Within DFT (PBEsol), V4Co4SiGe3 (space group #215) (remark: doubtful) is found to have a directionally averaged hole effective mass (harmonic mean) of 1.406 m0.